{"formula": "Ga2AlLi3O6", "sg": "#12", "xc": "PBEsol", "longitudinal speed of sound in a polycrystal [km/s]": 7.495, "transverse speed of sound in a polycrystal [km/s]": 4.403, "elastic Debye temperature [K]": 709.4}
{"formula": "H4NCl", "sg": "#215", "xc": "HSE06", "longitudinal speed of sound in a polycrystal [km/s]": 5.137, "transverse speed of sound in a polycrystal [km/s]": 2.862, "elastic Debye temperature [K]": 447.2, "lab value": "H4NCl (solid, Pm-3m): Debye temperature = 270 K (from elastic constants)"}
{"formula": "GaAlZnSiAs4", "sg": "#82", "xc": "LDA", "longitudinal speed of sound in a polycrystal [km/s]": 5.394, "transverse speed of sound in a polycrystal [km/s]": 3.108, "elastic Debye temperature [K]": 369.2}
{"formula": "IrFeVTa5", "sg": "#25", "xc": "PBEsol", "longitudinal speed of sound in a polycrystal [km/s]": 5.027, "transverse speed of sound in a polycrystal [km/s]": 2.715, "elastic Debye temperature [K]": 359.9}
{"formula": "Pb3InPd2", "sg": "#42", "xc": "PBEsol", "longitudinal speed of sound in a polycrystal [km/s]": 3.151, "transverse speed of sound in a polycrystal [km/s]": 1.517, "elastic Debye temperature [K]": 180.9}
{"formula": "GaAlZr6Se2", "sg": "#38", "xc": "PBEsol", "longitudinal speed of sound in a polycrystal [km/s]": 5.280, "transverse speed of sound in a polycrystal [km/s]": 2.724, "elastic Debye temperature [K]": 330.8}
{"formula": "Ga3Fe7", "sg": "#12", "xc": "PBEsol", "longitudinal speed of sound in a polycrystal [km/s]": 5.633, "transverse speed of sound in a polycrystal [km/s]": 2.765, "elastic Debye temperature [K]": 406.7}
{"formula": "Co6Ir6WMoTa2", "sg": "#44", "xc": "PBEsol", "longitudinal speed of sound in a polycrystal [km/s]": 5.658, "transverse speed of sound in a polycrystal [km/s]": 3.120, "elastic Debye temperature [K]": 439.3}